First-principles data

Compound; Symmetry; Case; Functional; Density of states within about 0.2 eV of the Fermi energy [states/eV per atom]; Mean Fermi velocity ⟨vF⟩ [10⁵ m/s]; ΔE vs. the undeformed cell [meV atom⁻¹]; Uniaxial stress (+ tensile, − compressive) [GPa]
YCa; Pm-3m; -3% [110] uniaxial strain; vdW-DF-cx; 1.599; 2.410; 3.145; -0.972